Simulation summary

Task: estimate the GGA-PBE result for Cr7Se8 [C2/m].
Answer: formation energy -0.4 eV per atom

Q: What does r²SCAN+U give for KTlMnCl6 [I-4]?
A: The formation energy is -1.4 eV per atom.